| compound | case | theory | remark | result |
|---|---|---|---|---|
| gas-phase dissociation PH(NHMe)2 → PH(NHMe) + NHMe | - | CCSD(T)//ωB97X-D3(BJ) | not checked against measurements | bond dissociation energy at 0 K 3.15 eV |
| one Zr atom on free-standing monolayer h-BN with a single B vacancy whose 3 rim atoms are replaced by O | - | rev-vdW-DF2 on r2SCAN+rVV10 geometries | the same calculation in r2SCAN+rVV10 missed its lab check | binding energy (at its deepest site, against the free atom, positive if bound) 2.23 eV; energy relative to an adatom on the pristine sheet (at its deepest site) -1.14 eV |
| In-Zn-O in the amorphous phase (In:Zn at. ratio 5:1) | O atom (bonded to 4 In at 2.05 to 2.40 Å), pristine structure from quench run 2 | r2SCAN with semicore states | such values missed their lab check; a learned potential made the glass | quadrupole coupling C_Q of ¹⁷O -2.41 MHz |
| cubic GaP | Ga-site Mo (Mo_Ga), defect density 1e20 cm-3, +1 charge state, 2 unpaired spins, electron-phonon scattering not included | PBEsol (partly with r2SCAN force constants) + T-matrix and Boltzmann transport | the same calculation in r2SCAN missed its lab check on dopants that give free carriers; the defect's scattering is probably a little low; leaves out scattering by the defect's spin or reorientation; from a small supercell, whose images affect the defect strongly | reduction of the lattice thermal conductivity at 300 K 44 %; added thermal resistivity at 300 K 8.2 m K/kW |
| cyclic C(O)CH2CH2CHCHCH2CH2CH adsorbed on the Cu(111) surface | - | optB88-vdW//rev-vdW-DF2 | the same calculation in rev-vdW-DF2 missed its lab check | formation energy (against H2O(g), CH4(g) and H2(g)) 7.88 eV |
| low-density amorphous structure of InGaZnO4 at 5.53 grams per cubic centimetre | O atom (bonded to 2 Ga and 1 Zn at 1.88 to 1.97 Å), pristine structure from quench run 4 | r2SCAN with semicore states | such values missed their lab check; a learned potential made the glass | quadrupole coupling C_Q of ¹⁷O 5.37 MHz |
| the reaction NO* → N* + O* on Al-terminated Al3Ta(110) | - | harmonic transition-state theory on optB88-vdW//rev-vdW-DF2 | the same calculation in rev-vdW-DF2 missed its lab check on barriers | log10 of the forward rate constant in s⁻¹ (200 °C) 10.6; log10 of the forward rate constant in s⁻¹ (300 °C) 11.0; log10 of the forward rate constant in s⁻¹ (400 °C) 11.3; log10 of the backward rate constant in s⁻¹ (300 °C, per site at unit coverages) -17.9 |
| polar orthorhombic HfO2 (space group 29) with a cation-site Ti fraction of 6.25% | (001) epitaxial film, +1% biaxial strain, alloy modeled by one Hf30Ti2O64 SQS | GGA-PBEsol | not checked against measurements | mean static permittivity (at fixed strain) 26.1; static permittivity normal to the film (at fixed strain) 26.3; mean optical permittivity 5.28; static permittivity along the long axis a (at fixed strain) 22.6; static permittivity along b (at fixed strain) 29.5; static permittivity along the polar axis c (at fixed strain) 26.3 |